{"compound": "Ru(0001)-p(2×2)-O (θ = 1/4, hcp sites)", "system": "N atom (in C6H18N3Sn; bonded to 2 C and Sn; N-C 1.41 to 1.45 Å, N-Sn 2.12 Å) of reacted Sn(NMe2)4 (split into C6H18N3Sn (on Ru) and C2H6N (on Ru)), coverage = 0.99/nm2", "method": "r²SCAN ΔSCF on r²SCAN+rVV10 geometries", "remark": "its lab check passed, but had no case like this; other products may be lower", "core-level N 1s binding energy (from the Fermi level, calibrated to one measured line) [eV]": 397.55}
{"compound": "(0001) surface of β-Si3N4 with NH2 and NH coverages of 6.0 and 6.0 nm⁻²", "system": "surface N atom (bonded to 2 H and Si, and to B of the adsorbate; donating an H bond to N; level with the adsorbate-free surface's top heavy atom) beside intact adsorbed BF3, coverage = 0.67/nm2", "method": "r²SCAN ΔSCF on r²SCAN+rVV10 geometries", "remark": "its lab check passed, but had no case like this", "core-level N 1s binding energy (from the vacuum level of the adsorbate-free surface, calibrated to one measured line) [eV]": 403.58, "core-level N 1s binding-energy shift (relative to the substrate's own line) [eV]": 3.16, "initial-state part of the N 1s shift (relative to the substrate's own line) [eV]": 2.15, "final-state (screening) part of the N 1s shift (relative to the substrate's own line) [eV]": 1.01}
{"compound": "Si(111) with an overlayer of Si3N4", "system": "mean line of the regular N atoms inside the amorphous Si3N4 in a stack", "method": "HSE06 ΔSCF", "remark": "one small model of the interface", "core-level N 1s binding energy (from the valence band maximum of Si, calibrated to one measured line) [eV]": 397.21}
{"compound": "clean RuAl(110) surface", "system": "N atom (in C5H16NSi2; bonded to H and 2 Si, and to Ru of the surface) of reacted SiMe3(NHSiMe3) (split into C5H16NSi2 (on Ru) and CH3 (on Ru)), coverage = 1.00/nm2", "method": "r²SCAN ΔSCF on r²SCAN+rVV10 geometries", "remark": "its lab check passed, but had no case like this; other products may be lower", "core-level N 1s binding energy (from the Fermi level, calibrated to one measured line) [eV]": 397.96}
{"compound": "Cl/Si(100)-(2×1) (1 ML, one Cl per dimer atom)", "system": "N atom (in C8H24N4Zr; bonded to 2 C and Zr, and to Si of the surface) of reacted Zr(NMe2)4 (split into C6H18ClN3Zr (with Cl from the slab, with no bond to the surface) and C2H6N (on Si)), coverage = 0.85/nm2", "method": "HSE06 ΔSCF on r²SCAN+rVV10 geometries", "remark": "its lab check passed, but had no case like this; other products may be lower", "core-level N 1s binding energy (from the vacuum level of the adsorbate-free surface, calibrated to one measured line) [eV]": 404.12}
{"compound": "amorphous InGaZnO4 surface at a coverage of 6.9 OH per nm²", "system": "N atom (bonded to 3 H, and to Ga of the surface; donating an H bond to O) of intact adsorbed NH3, coverage = 0.86/nm2", "method": "r²SCAN ΔSCF on r²SCAN+rVV10 geometries", "remark": "its lab check passed, but had no case like this; one small patch, and a learned potential made the glass; the surface is metastable, as it has a lower form", "core-level N 1s binding energy (from the vacuum level of the adsorbate-free surface, calibrated to one measured line) [eV]": 405.36}
{"compound": "clean TiN(100) surface", "system": "surface N atom (bonded to 5 Ti, and to C of the adsorbate; 0.3 Å above the adsorbate-free surface's top heavy atom) beside intact adsorbed CF3COOH, coverage = 0.86/nm2", "method": "RPBE ΔSCF on r²SCAN+rVV10 geometries", "remark": "its lab check passed, but had no case like this; at best metastable, as a reacted form is lower", "core-level N 1s binding energy (from the Fermi level, calibrated to one measured line) [eV]": 397.64, "core-level N 1s binding-energy shift (relative to the substrate's own line) [eV]": 0.42}
{"compound": "gaseous hydrogen cyanide (HCN)", "system": "N atom (bonded to C), isolated molecule", "method": "r²SCAN ΔSCF on r²SCAN+rVV10 geometries", "core-level N 1s binding energy (from the vacuum level, calibrated to one measured line) [eV]": 406.67, "core-level N 1s binding-energy shift (relative to N bonded to 3 H in gaseous NH3) [eV]": 1.15, "initial-state part of the N 1s shift (relative to N bonded to 3 H in gaseous NH3) [eV]": 1.22, "final-state (screening) part of the N 1s shift (relative to N bonded to 3 H in gaseous NH3) [eV]": -0.07}
{"compound": "amorphous SiO2 with 4.1 OH per nm²", "system": "N atom (in C12H33HfN4; bonded to H, 2 C and Hf; donating an H bond to O) of reacted Hf(NEtMe)4 (turned into C12H33HfN4 (with H from the slab, on O)), coverage 0.69 per nm²", "method": "r²SCAN ΔSCF on r²SCAN+rVV10 geometries", "remark": "its lab check passed, but had no case like this; one small patch, and a learned potential made the glass; the surface is metastable, as it has a lower form; other products may be lower", "core-level N 1s binding energy (from the vacuum level of the adsorbate-free surface, calibrated to one measured line) [eV]": 404.70}
{"compound": "clean cubic TaN(100) in a distorted geometry", "system": "surface N atom (bonded to 4 Ta, and to C of the adsorbate; 0.3 Å above the adsorbate-free surface's top heavy atom) beside intact adsorbed acetic acid, coverage = 0.65/nm2", "method": "r²SCAN ΔSCF on r²SCAN+rVV10 geometries", "remark": "its lab check passed, but had no case like this; the thin slab distorts; the surface is metastable, as it has a lower form; the slab is probably too thin, so it may be 0.4 eV off; at best metastable, as a reacted form is lower", "core-level N 1s binding energy (from the Fermi level, calibrated to one measured line) [eV]": 398.46, "core-level N 1s binding-energy shift (relative to the substrate's own line) [eV]": 0.04, "initial-state part of the N 1s shift (relative to the substrate's own line) [eV]": -0.36, "final-state (screening) part of the N 1s shift (relative to the substrate's own line) [eV]": 0.40}
{"compound": "clean NiSi(010) (Pnma setting, b the shortest axis)", "system": "N atom (bonded to 2 C and Si, and to Si of the surface) of intact adsorbed SiH(NMe2)3, coverage = 0.89/nm2", "method": "RPBE ΔSCF on r²SCAN+rVV10 geometries", "remark": "its lab check passed, but had no case like this; the thin slab distorts; the surface is metastable, as it has a lower form; at best metastable, as a reacted form is lower", "core-level N 1s binding energy (from the Fermi level, calibrated to one measured line) [eV]": 399.79}
{"compound": "bare alpha-Al2O3 (0001)", "system": "N atom (in C6H16NSi; bonded to 2 C and Si, and to Al of the surface) of reacted SiH3(NiPr2) (split into C6H16NSi (on Al and O) and H (on Al)), coverage = 0.73/nm2", "method": "PBEsol ΔSCF on r²SCAN+rVV10 geometries", "remark": "its lab check passed, but had no case like this; other products may be lower", "core-level N 1s binding energy (from the vacuum level of the adsorbate-free surface, calibrated to one measured line) [eV]": 404.68}
{"compound": "bare Co(0001)", "system": "N atom (bonded to H and 2 C, and to Co of the surface) of intact adsorbed pyrrole, coverage 1.19 per nm²", "method": "RPBE ΔSCF on r²SCAN+rVV10 geometries", "remark": "its lab check passed, but had no case like this", "core-level N 1s binding energy (from the Fermi level, calibrated to one measured line) [eV]": 400.09}
{"compound": "Mo(110)-(2×1) with 0.5 ML of O in threefold hollow sites", "system": "N atom (bonded to H, N and C) of intact adsorbed benzotriazole, coverage = 0.89/nm2", "method": "RPBE ΔSCF on r²SCAN+rVV10 geometries", "remark": "its lab check passed, but had no case like this", "core-level N 1s binding energy (from the Fermi level, calibrated to one measured line) [eV]": 400.47}
{"compound": "clean NiAl(110) surface", "system": "N atom (bonded to 3 H, and to Al of the surface) of intact adsorbed NH3, coverage = 1.08/nm2", "method": "RPBE ΔSCF on r²SCAN+rVV10 geometries", "remark": "its lab check passed, but had no case like this", "core-level N 1s binding energy (from the Fermi level, calibrated to one measured line) [eV]": 400.55}
{"compound": "monoclinic ZrO2(-111) hydroxylated to 4.5 bridged OH groups/nm²", "system": "N atom (in C4H12NSi; bonded to 2 C and Si, and to Zr of the surface) of the adsorbed product of the step O-H* + SiH2(NEt2)2 → O-SiH2(NEt2)* + HNEt2, coverage = 0.75/nm2", "method": "PBEsol ΔSCF on r²SCAN+rVV10 geometries", "remark": "its lab check passed, but had no case like this; the product may have lower forms", "core-level N 1s binding energy (from the vacuum level of the adsorbate-free surface, calibrated to one measured line) [eV]": 403.67}
{"compound": "adsorbate-free CoSi2(111) cut to expose an intact Si-Co-Si sandwich layer", "system": "N atom (bonded to 2 C and Hf) of intact adsorbed Hf(NMe2)4, coverage = 0.91/nm2", "method": "RPBE ΔSCF on r²SCAN+rVV10 geometries", "remark": "its lab check passed, but had no case like this; the hole is probably overscreened in this small cell", "core-level N 1s binding energy (from the Fermi level, calibrated to one measured line) [eV]": 398.19}
{"compound": "bare Cu(111)", "system": "N atom (bonded to 2 C, and to Cu of the surface) of intact adsorbed pyridine, coverage 1.14 per nm²", "method": "RPBE ΔSCF on r²SCAN+rVV10 geometries", "remark": "its lab check passed, but had no case like this", "core-level N 1s binding energy (from the Fermi level, calibrated to one measured line) [eV]": 399.11}
{"compound": "bare TiSi2 (001) substrate (C54 phase)", "system": "N atom (bonded to 2 H, and to Si and Ti of the surface) of intact adsorbed NH2, coverage = 0.64/nm2", "method": "RPBE ΔSCF on r²SCAN+rVV10 geometries", "remark": "its lab check passed, but had no case like this; the thin slab distorts; the surface is metastable, as it has a lower form", "core-level N 1s binding energy (from the Fermi level, calibrated to one measured line) [eV]": 398.84}
{"compound": "TaN(001)/m-HfO2(001)/TaN(001) stack", "system": "N atom (bonded to 6 Ta at 2.18 to 2.45 Å; 4.2 Å into the electrode from the electrode's outer plane) in a stack", "method": "PBEsol ΔSCF on r²SCAN geometries", "remark": "atoms' shifts narrowly missed their lab check; one small model of the interface; the stack has a lower, rebuilt form", "core-level N 1s binding energy (from the Fermi level, calibrated to one measured line) [eV]": 398.06, "core-level N 1s binding-energy shift (relative to the mean line inside the electrode) [eV]": 0.05, "initial-state part of the N 1s shift (relative to the mean line inside the electrode) [eV]": 0.05, "final-state (screening) part of the N 1s shift (relative to the mean line inside the electrode) [eV]": 0.00}
{"compound": "clean (111) surface of rhodium", "system": "N atom (in C6H14NSi; bonded to 2 C and Si) of reacted SiH3(NiPr2) (split into C6H14NSi (on Rh) and 3 × H (on Rh)), coverage = 1.01/nm2", "method": "r²SCAN ΔSCF on r²SCAN+rVV10 geometries", "remark": "its lab check passed, but had no case like this; other products may be lower", "core-level N 1s binding energy (from the Fermi level, calibrated to one measured line) [eV]": 397.83}
{"compound": "nitrided SiO2 on Si(001)", "system": "N atom (bonded to 3 Si at 1.74 to 1.79 Å; 3.2 Å from the defect's centre; 2.1 Å into the amorphous SiO2 from the interface) at a Si dangling bond (backed by three Si, a centre of the Pb family) (charge -1; 1.0 Å into the Si from the interface) in a stack", "method": "PBEsol ΔSCF on HSE06 geometries", "remark": "atoms' shifts narrowly missed their lab check; one small model of the interface", "core-level N 1s binding energy (from the valence band maximum of Si, calibrated to one measured line) [eV]": 397.58}
{"compound": "surface-fluorinated (-111)-oriented monoclinic HfO2 (fluorine areal density 18.3 nm⁻²)", "system": "N atom (bonded to 2 H and C, and to Hf of the surface; donating 2 H bonds to F) of intact adsorbed aniline, coverage = 0.76/nm2", "method": "HSE06 ΔSCF on r²SCAN+rVV10 geometries", "remark": "its lab check passed, but had no case like this; the surface is metastable, as it has a lower form; a bond of the surface opens", "core-level N 1s binding energy (from the vacuum level of the adsorbate-free surface, calibrated to one measured line) [eV]": 406.99}
{"compound": "hydroxylated anatase TiO2(001), with 4.7 terminal OH per nm²", "system": "N atom (in C6H18N3Ti; bonded to 2 C and Ti; one of 3 alike) of the adsorbed product of the step O-H* + Ti(NMe2)4 → O-Ti(NMe2)3* + HNMe2, coverage 0.78 per nm²", "method": "r²SCAN ΔSCF on r²SCAN+rVV10 geometries", "remark": "its lab check passed, but had no case like this; the real surface's full reconstruction is left out; the product may have lower forms", "core-level N 1s binding energy (from the vacuum level of the adsorbate-free surface, calibrated to one measured line) [eV]": 403.08}
{"compound": "AlN(10-10), with one NH2 on each top Al and one H on each top N", "system": "surface N atom (bonded to H and Al, and to Si of the adsorbate; accepting an H bond from N, donating an H bond to N; 0.1 Å above the adsorbate-free surface's top heavy atom) beside the adsorbed product of the step N-H* + SiMe3(NMe2) → N-SiMe3* + HNMe2, coverage 1.08 per nm²", "method": "r²SCAN ΔSCF on r²SCAN+rVV10 geometries", "remark": "its lab check passed, but had no case like this; the product may have lower forms", "core-level N 1s binding energy (from the vacuum level of the adsorbate-free surface, calibrated to one measured line) [eV]": 401.24, "core-level N 1s binding-energy shift (relative to the substrate's own line) [eV]": 0.37, "initial-state part of the N 1s shift (relative to the substrate's own line) [eV]": -0.18, "final-state (screening) part of the N 1s shift (relative to the substrate's own line) [eV]": 0.55}
{"compound": "TiN(111)/o-Hf0.5Zr0.5O2/TiN(111) heterostructure with extra O at an areal density of 5.6 nm⁻²", "system": "mean line of the regular N atoms inside the electrode in a stack", "method": "LAK ΔSCF on r²SCAN geometries", "remark": "one small model of the interface; the oxide has a head-to-head domain wall", "core-level N 1s binding energy (from the Fermi level, calibrated to one measured line) [eV]": 396.90}
{"compound": "gaseous tetrakis(diethylamido)hafnium (Hf(NEt2)4)", "system": "N atom (bonded to 2 C and Hf; one of 4 alike), isolated molecule", "method": "HSE06 ΔSCF on r²SCAN+rVV10 geometries", "remark": "its lab check passed, but lacked some of these elements", "core-level N 1s binding energy (from the vacuum level, calibrated to one measured line) [eV]": 402.58, "core-level N 1s binding-energy shift (relative to N bonded to 3 H in gaseous NH3) [eV]": -2.94}
{"compound": "sandwich of non-crystalline Al2O3 between TaN(001) slabs (oxygen content raised by 4.8 atoms per nm²)", "system": "N atom (bonded to 6 Ta at 2.17 to 2.27 Å; 4.4 Å into the electrode from the electrode's outer plane) in a stack", "method": "LAK ΔSCF on r²SCAN geometries", "remark": "atoms' shifts narrowly missed their lab check; one small model of the interface; the stack has a lower, rebuilt form", "core-level N 1s binding energy (from the Fermi level, calibrated to one measured line) [eV]": 398.09, "core-level N 1s binding-energy shift (relative to the mean line inside the electrode) [eV]": -0.01}
{"compound": "h-BN on monolayer WSe2", "system": "mean line of the regular N atoms inside the h-BN in a stack", "method": "r²SCAN ΔSCF on HSE06+D3(BJ) geometries", "remark": "one small model of the interface", "core-level N 1s binding energy (from the valence band maximum of monolayer WSe2, calibrated to one measured line) [eV]": 397.41}
{"compound": "0.25 ML O(fcc)/Ir(111)-(2×2)", "system": "N atom (bonded to N, and to Ir of the surface) of intact adsorbed N2, coverage = 0.98/nm2", "method": "RPBE ΔSCF on r²SCAN+rVV10 geometries", "core-level N 1s binding energy (from the Fermi level, calibrated to one measured line) [eV]": 400.39}
{"compound": "gaseous (di-sec-butylamino)silane (SiH3(NsBu2))", "system": "N atom (bonded to 2 C and Si), isolated-molecule calculation", "method": "HSE06 ΔSCF on r²SCAN+rVV10 geometries", "core-level N 1s binding energy (from the vacuum level, calibrated to one measured line) [eV]": 403.60, "core-level N 1s binding-energy shift (relative to N bonded to 3 H in gaseous NH3) [eV]": -1.92}
{"compound": "hydroxylated h-La2O3(0001) with 10.0 OH nm⁻²", "system": "N atom (in C9H17N2Zr; bonded to 2 C and Zr; accepting an H bond from O; one of 2 alike) of the adsorbed product of the step O-H* + ZrCp(NMe2)3 → O-Zr(C5H5)(NMe2)2* + HNMe2, coverage = 0.83/nm2", "method": "PBEsol ΔSCF on r²SCAN+rVV10 geometries", "remark": "its lab check passed, but had no case like this; one of several forms of this termination; the surface is metastable, as it has a lower form; the product may have lower forms; a little less sure, as it converged slowly", "core-level N 1s binding energy (from the vacuum level of the adsorbate-free surface, calibrated to one measured line) [eV]": 401.25}